* Tl<sub>2</sub>Se<sub>2</sub>O<sub>7</sub>(100) surface (C2/c): r2SCAN+rVV10 surface energy 0.22 J/m2
* ordered GaSe<sub>0.5</sub>S<sub>0.5</sub>(111) surface (C2/c): DFT (r2SCAN) surface energy 0.19 J/m2
* MnAl<sub>7</sub>Nb<sub>7</sub>WO<sub>32</sub>(110) surface (Pm): DFT (r2SCAN) (remark: perhaps lowered by a distortion) surface energy 1.21 J/m2
* Ca<sub>2</sub>CdSnTe<sub>4</sub>(100) surface (P4/mmm): r2SCAN+rVV10 surface energy 0.41 J/m2
* Mg<sub>4</sub>Mo<sub>6</sub>O<sub>15</sub>(010) surface (Fmm2): DFT (r2SCAN) (remark: may be polar) surface energy 1.71 J/m2
* FeNiGa<sub>6</sub>(101) surface (Pmn2<sub>1</sub>): r2SCAN+rVV10 (remark: perhaps lowered by a distortion) surface energy 1.30 J/m2
* Li<sub>2</sub>Pt<sub>3</sub>Cu<sub>2</sub>(120) surface (Ibam): DFT (r2SCAN) surface energy 1.17 J/m2
* PbY<sub>8</sub>Ta<sub>3</sub>O<sub>21</sub>(130) surface (C2): DFT (r2SCAN) surface energy 1.19 J/m2
* cobalt monoarsenide(011) surface (Pnma): DFT (r2SCAN) surface energy 1.03 J/m2
* CdIn2S4 (Fd-3m), (310) surface: r2SCAN+rVV10 surface energy 0.68 J/m2
* Lu4Mn4B13C3 (Pm), (100) surface: DFT (r2SCAN) surface energy 2.51 J/m2
* Sr<sub>3</sub>AgAsO<sub>6</sub>(11-23) surface (R-3c): DFT (r2SCAN) (remark: may be polar) surface energy 1.13 J/m2
* GaBS2 (P63mc), (0001) surface: r2SCAN+rVV10 surface energy 0.16 J/m2
* Cu2TiO3 (P4/mmm), (110) surface: DFT (r2SCAN) surface energy 0.15 J/m2
* Ba<sub>2</sub>CaB<sub>2</sub>N<sub>4</sub>(112) surface (Cmmm): r2SCAN+rVV10 (remark: may be polar) surface energy 1.10 J/m2
* Pt<sub>8</sub>Al(010) surface (Cmmm): DFT (r2SCAN) surface energy 1.89 J/m2
* zinc-blende indium(III) phosphide(331) surface: r2SCAN+rVV10 (remark: may be polar) surface energy 1.11 J/m2 [observed: InP (F-43m): surface energy = 0.86 J/m² ((110) face, fracture surface energy)]
* Cs<sub>3</sub>MgCl<sub>5</sub>(103) surface (I4/mcm): r2SCAN+rVV10 surface energy 0.32 J/m2
* Ta<sub>2</sub>IrPtGaGe(0001) surface (R3m): DFT (r2SCAN) (remark: may be polar) surface energy 2.18 J/m2
* Cs3Pt6Sn2Ge4 (Fmmm), (001) surface: DFT (r2SCAN) surface energy 0.27 J/m2
* ordered RuSn<sub>0.25</sub>Ge<sub>0.5</sub>Si<sub>0.25</sub>(100) surface (P1): DFT (r2SCAN) surface energy 1.64 J/m2
* Na<sub>3</sub>BiO<sub>4</sub>(021) surface (P2/c): DFT (r2SCAN) surface energy 0.76 J/m2
* Cu<sub>24</sub>Al<sub>7</sub>Sn(100) surface (Fm-3m): DFT (r2SCAN) surface energy 1.68 J/m2
* Sr<sub>11</sub>CaGdBi<sub>11</sub>Cu<sub>12</sub>S<sub>36</sub>(11-1) surface (Pm): DFT (r2SCAN) (remark: perhaps lowered by a distortion) surface energy 0.46 J/m2
* Ca<sub>3</sub>SbO(210) surface (Pm-3m): DFT (r2SCAN) surface energy 0.35 J/m2
* FeAsSe(010) surface (P2<sub>1</sub>/c), treated as non-magnetic: DFT (r2SCAN) surface energy 1.14 J/m2
* Ba2HfTaO6 (P63/mmc), (10-12) surface: DFT (r2SCAN) (remark: may be polar) surface energy 1.32 J/m2
* Li2BiNbO6 (R3), (10-11) surface: DFT (r2SCAN) (remark: perhaps lowered by a distortion) surface energy 0.98 J/m2
* Cs<sub>2</sub>NaCaH<sub>5</sub>(211) surface (I4mm): r2SCAN+rVV10 surface energy 0.32 J/m2
* Re<sub>7</sub>MnB<sub>16</sub>(001) surface (Pmma), treated as non-magnetic: DFT (r2SCAN) surface energy 2.78 J/m2
* LiCaLaWO<sub>6</sub>(101) surface (P2<sub>1</sub>): DFT (r2SCAN) surface energy 0.88 J/m2
* thallium arsenic selenide(01-12) surface (R3m): r2SCAN+rVV10 surface energy 0.25 J/m2